bare Ru(0001), Ta atom (bonded to 5 Cl, and to 3 Ru of the surface) of intact adsorbed TaCl5, coverage 0.99 per nm²; PBEsol ΔSCF on r2SCAN+rVV10 geometries (remark: not checked against measurements; less sure for a transition metal in a compound); core-level Ta 4f7/2 binding-energy shift (relative to Ta bonded to 5 Cl in gaseous TaCl5, after adding the adsorbate-free surface's work function): -4.28 eV
dried amorphous SiO2, with strained, exposed Si and 1.4 free OH per nm², Ta atom (in Cl5Ta; bonded to 5 Cl, and to O of the surface) of reacted TaCl5 (inserted into a surface Si-O bond), coverage 0.69 per nm²; PBEsol ΔSCF on r2SCAN+rVV10 geometries (remark: not checked against measurements; one small patch, and a learned potential made the glass; the surface is metastable, as it has a lower form; other products may be lower; less sure for a transition metal in a compound); core-level Ta 4f7/2 binding-energy shift (relative to Ta bonded to 5 Cl in gaseous TaCl5): -1.14 eV
adsorbate-free cubic-phase TaN(100) with structural distortion, surface Ta atom (bonded to 5 N, and to N of the adsorbate; 0.5 Å below the adsorbate-free surface's top heavy atom) beside intact adsorbed pyridine, adsorbed at a surface density of 0.65 × 10¹⁴ per cm²; r2SCAN ΔSCF on r2SCAN+rVV10 geometries (remark: its lab check passed, but had no case like this; the thin slab distorts; the surface is metastable, as it has a lower form; the slab is probably too thin, so it may be 0.4 eV off); core-level Ta 4f7/2 binding-energy shift (relative to the substrate's own line): 0.00 eV; initial-state part of the Ta 4f7/2 shift (relative to the substrate's own line): -0.10 eV; final-state (screening) part of the Ta 4f7/2 shift (relative to the substrate's own line): 0.10 eV
clean (0001)-oriented α-Al2O3 surface, Ta atom (bonded to 5 Cl, and to 3 O of the surface) of intact adsorbed TaCl5, adsorbed at a surface density of 0.73 × 10¹⁴ per cm²; PBEsol ΔSCF on r2SCAN+rVV10 geometries (remark: not checked against measurements; less sure, as electrons probably drifted into a level that the hole pulls down; less sure for a transition metal in a compound); core-level Ta 4f7/2 binding-energy shift (relative to Ta bonded to 5 Cl in gaseous TaCl5): -1.47 eV
TiSi2(001) (Strukturbericht C54, clean surface), Ta atom (in C12H29N3Ta; bonded to 3 N, and to 2 Si and Ti of the surface) of reacted Ta(NtBu)(NEt2)3 (split into C12H29N3Ta (on Si and Ti) and C4H10N (on Si and Ti)), adsorbed at a surface density of 0.64 × 10¹⁴ per cm²; PBEsol ΔSCF on r2SCAN+rVV10 geometries (remark: not checked against measurements; the thin slab distorts; the surface is metastable, as it has a lower form; other products may be lower; less sure for a transition metal in a compound); core-level Ta 4f7/2 binding-energy shift (relative to Ta bonded to 4 N in gaseous Ta(NtBu)(NEt2)3, after adding the adsorbate-free surface's work function): -1.51 eV
clean Si(100)-p(2×2) with buckled dimers, Ta atom (bonded to 5 F, and to Si of the surface) of intact adsorbed TaF5, adsorbed at a surface density of 0.85 × 10¹⁴ per cm²; PBEsol ΔSCF on r2SCAN+rVV10 geometries (remark: not checked against measurements; partly dissociated, with a bond stretched by over 18%; less sure, as electrons probably drifted into a level that the hole pulls down; less sure for a transition metal in a compound); core-level Ta 4f7/2 binding-energy shift (relative to Ta bonded to 5 F in gaseous TaF5): -3.68 eV
bare Rh(111) surface, Ta atom (in C8H24N4Ta; bonded to 4 N, and to Rh of the surface) of reacted Ta(NMe2)5 (split into C8H24N4Ta (on Rh) and C2H6N (on Rh)), adsorbed at a surface density of 1.01 × 10¹⁴ per cm²; r2SCAN ΔSCF on r2SCAN+rVV10 geometries (remark: not checked against measurements; other products may be lower; less sure for a transition metal in a compound); core-level Ta 4f7/2 binding-energy shift (relative to Ta bonded to 5 N in gaseous Ta(NMe2)5, after adding the adsorbate-free surface's work function): -0.15 eV; initial-state part of the Ta 4f7/2 shift (relative to Ta bonded to 5 N in gaseous Ta(NMe2)5, after adding the adsorbate-free surface's work function): 2.24 eV; final-state (screening) part of the Ta 4f7/2 shift (relative to Ta bonded to 5 N in gaseous Ta(NMe2)5, after adding the adsorbate-free surface's work function): -2.39 eV
β-Si3N4(0001) with 6.0 NH2 and 6.0 NH per nm², Ta atom (bonded to 5 Cl, and to N of the surface) of intact adsorbed TaCl5, coverage 0.67 per nm²; HSE06 ΔSCF on r2SCAN+rVV10 geometries (remark: not checked against measurements; a bond of the surface opens; less sure, as electrons probably drifted into a level that the hole pulls down; less sure for a transition metal in a compound); core-level Ta 4f7/2 binding-energy shift (relative to Ta bonded to 5 Cl in gaseous TaCl5): -3.87 eV
bare Mo(110) surface, Ta atom (bonded to 5 Cl, and to 2 Mo of the surface) of intact adsorbed TaCl5, adsorbed at a surface density of 0.89 × 10¹⁴ per cm²; RPBE ΔSCF on r2SCAN+rVV10 geometries (remark: not checked against measurements; at best metastable, as a reacted form is lower; less sure for a transition metal in a compound); core-level Ta 4f7/2 binding-energy shift (relative to Ta bonded to 5 Cl in gaseous TaCl5, after adding the adsorbate-free surface's work function): -5.34 eV
Ir(111)-(2×2)-O (θ = 1/4, fcc sites), Ta atom (bonded to 5 N) of intact adsorbed Ta(NMe2)5, adsorbed at a surface density of 0.98 × 10¹⁴ per cm²; r2SCAN ΔSCF on r2SCAN+rVV10 geometries (remark: not checked against measurements; at best metastable, as a reacted form is lower; less sure for a transition metal in a compound); core-level Ta 4f7/2 binding-energy shift (relative to Ta bonded to 5 N in gaseous Ta(NMe2)5, after adding the adsorbate-free surface's work function): 0.75 eV; initial-state part of the Ta 4f7/2 shift (relative to Ta bonded to 5 N in gaseous Ta(NMe2)5, after adding the adsorbate-free surface's work function): 2.34 eV; final-state (screening) part of the Ta 4f7/2 shift (relative to Ta bonded to 5 N in gaseous Ta(NMe2)5, after adding the adsorbate-free surface's work function): -1.59 eV
OH-terminated amorphous InGaZnO4 (6.9 OH nm⁻²), Ta atom (in C10H31N5Ta; bonded to 5 N, and to O of the surface) of reacted Ta(NMe2)5 (turned into C10H31N5Ta (with H from the slab, on Ga and O)), adsorbed at a surface density of 0.86 × 10¹⁴ per cm²; HSE06 ΔSCF on r2SCAN+rVV10 geometries (remark: not checked against measurements; one small patch, and a learned potential made the glass; the surface is metastable, as it has a lower form; other products may be lower; less sure for a transition metal in a compound); core-level Ta 4f7/2 binding-energy shift (relative to Ta bonded to 5 N in gaseous Ta(NMe2)5): 0.74 eV